Calculated properties

formula  space group  case  theory  remark  result
Zr3Fe2Ir  P4/mmm  (110) surface, 6.8 Å film  PBEsol+DMFT  -  largest lasting moment of a d shell in the paramagnet 1.111 μB; largest instantaneous moment of a d shell 2.032 μB; mass enhancement of the quasiparticles 1.970
HgGaAlS3Se  P1, no. 1  neutral Ga-site vacancy, 35-site supercell, all Δμ = 0 relative to the elemental phases  PBEsol  -  defect formation energy 4.46 eV
Co3PdNi2  P-6m2, no. 187  (11-20) surface, 5.1 Å thick layer  HSE06  doubtful: the run may have ended in a false, metastable or unconverged electronic or spin state  largest spin moment on one atom 2.308 μB
La3IrPd2Sn3  P-62m, no. 189  (10-10) surface, 19.6 Å thick layer  BEEF-vdW  -  work function 2.94 eV